Compound & System & Theory & Remark & Result \\
\hline
gaseous SnMe3(NSi2H6) & name: (disilylamido)trimethyltin & binary-encounter-Bethe (BEB) theory on G0W0 levels//ωB97X-D3(BJ) & not checked against measurements & total electron-impact ionization cross section at 10 eV 0.103 Å²; total electron-impact ionization cross section at 12 eV 0.891 Å²; total electron-impact ionization cross section at 15 eV 3.81 Å²; total electron-impact ionization cross section at 20 eV 10.1 Å²; total electron-impact ionization cross section at 30 eV 18.3 Å²; total electron-impact ionization cross section at 50 eV 24.1 Å² \\
gaseous GeCl2(NMe3) & name: dichloro(trimethylamine)germanium & binary-encounter-Bethe (BEB) theory on G0W0 levels//ωB97X-D3(BJ) & not checked against measurements & total electron-impact ionization cross section at 10 eV 0.226 Å²; total electron-impact ionization cross section at 12 eV 1.21 Å²; total electron-impact ionization cross section at 15 eV 3.90 Å²; total electron-impact ionization cross section at 20 eV 9.00 Å²; total electron-impact ionization cross section at 30 eV 16.1 Å²; total electron-impact ionization cross section at 50 eV 21.5 Å² \\
gaseous BBrI & name: bromoiodoboron & binary-encounter-Bethe (BEB) theory on G0W0 levels//ωB97X-D3(BJ) & not checked against measurements & total electron-impact ionization cross section at 10 eV 0.202 Å²; total electron-impact ionization cross section at 12 eV 0.983 Å²; total electron-impact ionization cross section at 15 eV 3.04 Å²; total electron-impact ionization cross section at 20 eV 6.04 Å²; total electron-impact ionization cross section at 30 eV 9.51 Å²; total electron-impact ionization cross section at 50 eV 11.6 Å² \\
gaseous SiMe3(NHMe) & name: trimethyl(methylamino)silane & binary-encounter-Bethe (BEB) theory on G0W0 levels//ωB97X-D3(BJ) & not checked against measurements & total electron-impact ionization cross section at 10 eV 0.174 Å²; total electron-impact ionization cross section at 12 eV 0.712 Å²; total electron-impact ionization cross section at 15 eV 2.49 Å²; total electron-impact ionization cross section at 20 eV 6.97 Å²; total electron-impact ionization cross section at 30 eV 13.2 Å²; total electron-impact ionization cross section at 50 eV 18.1 Å² \\
gaseous Mg(NH2)(OtBu) & name: amido(tert-butoxo)magnesium & binary-encounter-Bethe (BEB) theory on G0W0 levels//ωB97X-D3(BJ) & not checked against measurements & total electron-impact ionization cross section at 10 eV 0.257 Å²; total electron-impact ionization cross section at 12 eV 1.01 Å²; total electron-impact ionization cross section at 15 eV 3.09 Å²; total electron-impact ionization cross section at 20 eV 7.55 Å²; total electron-impact ionization cross section at 30 eV 13.7 Å²; total electron-impact ionization cross section at 50 eV 18.6 Å² \\
gaseous MgCl(NHMe) & name: chloro(methylamido)magnesium & binary-encounter-Bethe (BEB) theory on G0W0 levels//ωB97X-D3(BJ) & not checked against measurements & total electron-impact ionization cross section at 10 eV 0.244 Å²; total electron-impact ionization cross section at 12 eV 0.736 Å²; total electron-impact ionization cross section at 15 eV 2.42 Å²; total electron-impact ionization cross section at 20 eV 5.35 Å²; total electron-impact ionization cross section at 30 eV 9.10 Å²; total electron-impact ionization cross section at 50 eV 11.8 Å² \\
gaseous MoH(CO)5 & name: pentacarbonylhydridomolybdenum & binary-encounter-Bethe (BEB) theory on Hartree-Fock orbitals with an ωB97M-V threshold & not checked against measurements; its ionization threshold is unsure & total electron-impact ionization cross section at 10 eV 0.388 Å² \\
gaseous InI3 & name: indium triiodide & binary-encounter-Bethe (BEB) theory on G0W0 levels//ωB97X-D3(BJ) & not checked against measurements & total electron-impact ionization cross section at 10 eV 0.0195 Å²; total electron-impact ionization cross section at 12 eV 2.31 Å²; total electron-impact ionization cross section at 15 eV 6.37 Å²; total electron-impact ionization cross section at 20 eV 11.4 Å²; total electron-impact ionization cross section at 30 eV 17.0 Å²; total electron-impact ionization cross section at 50 eV 20.2 Å² \\
gaseous Si(SiH3)F & name: fluoro(silyl)silicon & binary-encounter-Bethe (BEB) theory on G0W0 levels//ωB97X-D3(BJ) & not checked against measurements & total electron-impact ionization cross section at 10 eV 0.312 Å²; total electron-impact ionization cross section at 12 eV 0.798 Å²; total electron-impact ionization cross section at 15 eV 2.00 Å²; total electron-impact ionization cross section at 20 eV 4.19 Å²; total electron-impact ionization cross section at 30 eV 7.09 Å²; total electron-impact ionization cross section at 50 eV 8.99 Å² \\
gaseous CMe2 & name: dimethylcarbon & binary-encounter-Bethe (BEB) theory on G0W0 levels//ωB97X-D3(BJ) & not checked against measurements; a ground state's spin is unsure & total electron-impact ionization cross section at 10 eV 0.290 Å²; total electron-impact ionization cross section at 12 eV 0.661 Å²; total electron-impact ionization cross section at 15 eV 1.34 Å²; total electron-impact ionization cross section at 20 eV 3.24 Å²; total electron-impact ionization cross section at 30 eV 6.05 Å²; total electron-impact ionization cross section at 50 eV 8.28 Å² \\
gaseous SeCl(SMe) & name: chloro(methanethiolato)selenium & binary-encounter-Bethe (BEB) theory on G0W0 levels//ωB97X-D3(BJ) & not checked against measurements & total electron-impact ionization cross section at 10 eV 0.213 Å²; total electron-impact ionization cross section at 12 eV 1.09 Å²; total electron-impact ionization cross section at 15 eV 3.13 Å²; total electron-impact ionization cross section at 20 eV 6.73 Å²; total electron-impact ionization cross section at 30 eV 11.4 Å²; total electron-impact ionization cross section at 50 eV 14.6 Å² \\
gaseous InCl2(dmp) & name: dichloro(3-dimethylaminopropyl)indium & binary-encounter-Bethe (BEB) theory on G0W0 levels//ωB97X-D3(BJ) & not checked against measurements & total electron-impact ionization cross section at 10 eV 0.0656 Å²; total electron-impact ionization cross section at 12 eV 1.09 Å²; total electron-impact ionization cross section at 15 eV 4.18 Å²; total electron-impact ionization cross section at 20 eV 10.2 Å²; total electron-impact ionization cross section at 30 eV 18.9 Å²; total electron-impact ionization cross section at 50 eV 26.1 Å² \\
gaseous LaH(NHMe)2 & name: hydridobis(methylamido)lanthanum & binary-encounter-Bethe (BEB) theory on Hartree-Fock orbitals with an ωB97M-V threshold & not checked against measurements & total electron-impact ionization cross section at 10 eV 0.788 Å² \\
gaseous SiH2(OMe) & name: dihydrido(methoxo)silicon & binary-encounter-Bethe (BEB) theory on G0W0 levels//ωB97X-D3(BJ) & not checked against measurements & total electron-impact ionization cross section at 10 eV 0.221 Å²; total electron-impact ionization cross section at 12 eV 0.503 Å²; total electron-impact ionization cross section at 15 eV 1.40 Å²; total electron-impact ionization cross section at 20 eV 3.32 Å²; total electron-impact ionization cross section at 30 eV 6.15 Å²; total electron-impact ionization cross section at 50 eV 8.38 Å² \\
gaseous SeH(NMe2) & name: (dimethylamido)hydridoselenium & binary-encounter-Bethe (BEB) theory on G0W0 levels//ωB97X-D3(BJ) & not checked against measurements & total electron-impact ionization cross section at 10 eV 0.325 Å²; total electron-impact ionization cross section at 12 eV 1.08 Å²; total electron-impact ionization cross section at 15 eV 2.55 Å²; total electron-impact ionization cross section at 20 eV 5.51 Å²; total electron-impact ionization cross section at 30 eV 9.67 Å²; total electron-impact ionization cross section at 50 eV 12.8 Å² \\
gaseous WF2Cl3 & name: trichlorodifluorotungsten & binary-encounter-Bethe (BEB) theory on G0W0 levels//ωB97X-D3(BJ) & not checked against measurements & total electron-impact ionization cross section at 10 eV 0.0504 Å²; total electron-impact ionization cross section at 12 eV 0.205 Å²; total electron-impact ionization cross section at 15 eV 1.83 Å²; total electron-impact ionization cross section at 20 eV 5.49 Å²; total electron-impact ionization cross section at 30 eV 10.8 Å²; total electron-impact ionization cross section at 50 eV 15.3 Å² \\
gaseous MoO2Cl & name: chlorodioxomolybdenum & binary-encounter-Bethe (BEB) theory on G0W0 levels//ωB97X-D3(BJ) & not checked against measurements & total electron-impact ionization cross section at 10 eV 0.0149 Å²; total electron-impact ionization cross section at 12 eV 0.128 Å²; total electron-impact ionization cross section at 15 eV 1.08 Å²; total electron-impact ionization cross section at 20 eV 3.49 Å²; total electron-impact ionization cross section at 30 eV 6.75 Å²; total electron-impact ionization cross section at 50 eV 9.64 Å² \\
gaseous SnHI & name: hydridoiodotin & binary-encounter-Bethe (BEB) theory on G0W0 levels//ωB97X-D3(BJ) & not checked against measurements & total electron-impact ionization cross section at 10 eV 0.361 Å²; total electron-impact ionization cross section at 12 eV 1.93 Å²; total electron-impact ionization cross section at 15 eV 4.23 Å²; total electron-impact ionization cross section at 20 eV 7.10 Å²; total electron-impact ionization cross section at 30 eV 10.1 Å²; total electron-impact ionization cross section at 50 eV 11.2 Å² \\
gaseous Ga(O2CH)2 & name: bis(formato)gallium & binary-encounter-Bethe (BEB) theory on G0W0 levels//ωB97X-D3(BJ) & not checked against measurements & total electron-impact ionization cross section at 10 eV 0.101 Å²; total electron-impact ionization cross section at 12 eV 0.276 Å²; total electron-impact ionization cross section at 15 eV 1.27 Å²; total electron-impact ionization cross section at 20 eV 3.52 Å²; total electron-impact ionization cross section at 30 eV 7.38 Å²; total electron-impact ionization cross section at 50 eV 11.3 Å² \\
gaseous SeMe(iPr) & name: isopropyl(methyl)selenium & binary-encounter-Bethe (BEB) theory on G0W0 levels//ωB97X-D3(BJ) & not checked against measurements & total electron-impact ionization cross section at 10 eV 0.543 Å²; total electron-impact ionization cross section at 12 eV 1.34 Å²; total electron-impact ionization cross section at 15 eV 3.21 Å²; total electron-impact ionization cross section at 20 eV 7.14 Å²; total electron-impact ionization cross section at 30 eV 12.5 Å²; total electron-impact ionization cross section at 50 eV 16.5 Å² \\
gaseous Ru(C2H4)(CO)2 & name: dicarbonyl(ethylene)ruthenium & binary-encounter-Bethe (BEB) theory on Hartree-Fock orbitals with an ωB97M-V threshold & not checked against measurements & total electron-impact ionization cross section at 10 eV 0.464 Å² \\
gaseous GaMe2(OMe) & name: methoxodimethylgallium & binary-encounter-Bethe (BEB) theory on G0W0 levels//ωB97X-D3(BJ) & not checked against measurements & total electron-impact ionization cross section at 10 eV 0.00191 Å²; total electron-impact ionization cross section at 12 eV 0.517 Å²; total electron-impact ionization cross section at 15 eV 1.75 Å²; total electron-impact ionization cross section at 20 eV 5.00 Å²; total electron-impact ionization cross section at 30 eV 9.58 Å²; total electron-impact ionization cross section at 50 eV 13.5 Å² \\
gaseous AsH(OiPr)2 & name: diisopropoxyarsine & binary-encounter-Bethe (BEB) theory on Hartree-Fock orbitals with an ωB97M-V threshold & not checked against measurements & total electron-impact ionization cross section at 10 eV 0.0788 Å²; total electron-impact ionization cross section at 12 eV 0.448 Å²; total electron-impact ionization cross section at 15 eV 1.95 Å²; total electron-impact ionization cross section at 20 eV 6.54 Å²; total electron-impact ionization cross section at 30 eV 13.8 Å²; total electron-impact ionization cross section at 50 eV 20.3 Å² \\
gaseous RuI(CO)3 & name: tricarbonyliodoruthenium & binary-encounter-Bethe (BEB) theory on G0W0 levels//ωB97X-D3(BJ) & not checked against measurements & total electron-impact ionization cross section at 10 eV 0.634 Å²; total electron-impact ionization cross section at 12 eV 2.32 Å²; total electron-impact ionization cross section at 15 eV 4.72 Å²; total electron-impact ionization cross section at 20 eV 8.54 Å²; total electron-impact ionization cross section at 30 eV 14.5 Å²; total electron-impact ionization cross section at 50 eV 19.0 Å² \\
gaseous Pt(CO)2(OH2) & name: aquadicarbonylplatinum & binary-encounter-Bethe (BEB) theory on G0W0 levels//ωB97X-D3(BJ) & not checked against measurements & total electron-impact ionization cross section at 10 eV 0.510 Å²; total electron-impact ionization cross section at 12 eV 1.65 Å²; total electron-impact ionization cross section at 15 eV 3.24 Å²; total electron-impact ionization cross section at 20 eV 6.33 Å²; total electron-impact ionization cross section at 30 eV 11.1 Å²; total electron-impact ionization cross section at 50 eV 15.1 Å² \\
gaseous Mo(PF3)3 & name: tris(trifluorophosphine)molybdenum & binary-encounter-Bethe (BEB) theory on G0W0 levels//ωB97X-D3(BJ) & not checked against measurements & total electron-impact ionization cross section at 10 eV 0.536 Å²; total electron-impact ionization cross section at 12 eV 1.41 Å²; total electron-impact ionization cross section at 15 eV 2.85 Å²; total electron-impact ionization cross section at 20 eV 6.46 Å²; total electron-impact ionization cross section at 30 eV 13.6 Å²; total electron-impact ionization cross section at 50 eV 20.7 Å² \\
gaseous As4 & name: tetraarsenic & binary-encounter-Bethe (BEB) theory on G0W0 levels//ωB97X-D3(BJ) & not checked against measurements & total electron-impact ionization cross section at 10 eV 0.823 Å²; total electron-impact ionization cross section at 12 eV 3.37 Å²; total electron-impact ionization cross section at 15 eV 6.85 Å²; total electron-impact ionization cross section at 20 eV 11.2 Å²; total electron-impact ionization cross section at 30 eV 15.9 Å²; total electron-impact ionization cross section at 50 eV 17.9 Å² \\
gaseous BMe2(hfac) & name: (hexafluoroacetylacetonato)dimethylborane & binary-encounter-Bethe (BEB) theory on Hartree-Fock orbitals with an ωB97M-V threshold & not checked against measurements & total electron-impact ionization cross section at 10 eV 0.0182 Å²; total electron-impact ionization cross section at 12 eV 0.253 Å²; total electron-impact ionization cross section at 15 eV 1.05 Å²; total electron-impact ionization cross section at 20 eV 3.85 Å²; total electron-impact ionization cross section at 30 eV 10.4 Å²; total electron-impact ionization cross section at 50 eV 17.8 Å² \\
gaseous Ru(O2CH) & name: (formato)ruthenium & binary-encounter-Bethe (BEB) theory on G0W0 levels//ωB97X-D3(BJ) & not checked against measurements & total electron-impact ionization cross section at 10 eV 0.418 Å²; total electron-impact ionization cross section at 12 eV 1.34 Å²; total electron-impact ionization cross section at 15 eV 2.96 Å²; total electron-impact ionization cross section at 20 eV 5.52 Å²; total electron-impact ionization cross section at 30 eV 8.93 Å²; total electron-impact ionization cross section at 50 eV 11.8 Å² \\
gaseous AlMe2I & name: iododimethylaluminium & binary-encounter-Bethe (BEB) theory on G0W0 levels//ωB97X-D3(BJ) & not checked against measurements & total electron-impact ionization cross section at 10 eV 0.0954 Å²; total electron-impact ionization cross section at 12 eV 1.28 Å²; total electron-impact ionization cross section at 15 eV 3.52 Å²; total electron-impact ionization cross section at 20 eV 7.40 Å²; total electron-impact ionization cross section at 30 eV 12.1 Å²; total electron-impact ionization cross section at 50 eV 15.1 Å² \\
gaseous CoBr & name: cobalt monobromide & binary-encounter-Bethe (BEB) theory on G0W0 levels//ωB97X-D3(BJ) & not checked against measurements & total electron-impact ionization cross section at 10 eV 0.202 Å²; total electron-impact ionization cross section at 12 eV 0.888 Å²; total electron-impact ionization cross section at 15 eV 2.07 Å²; total electron-impact ionization cross section at 20 eV 3.64 Å²; total electron-impact ionization cross section at 30 eV 5.72 Å²; total electron-impact ionization cross section at 50 eV 7.55 Å² \\
gaseous ZnMe(tBu) & name: (tert-butyl)(methyl)zinc & binary-encounter-Bethe (BEB) theory on G0W0 levels//ωB97X-D3(BJ) & not checked against measurements & total electron-impact ionization cross section at 10 eV 0.272 Å²; total electron-impact ionization cross section at 12 eV 0.831 Å²; total electron-impact ionization cross section at 15 eV 2.68 Å²; total electron-impact ionization cross section at 20 eV 6.73 Å²; total electron-impact ionization cross section at 30 eV 12.5 Å²; total electron-impact ionization cross section at 50 eV 17.2 Å² \\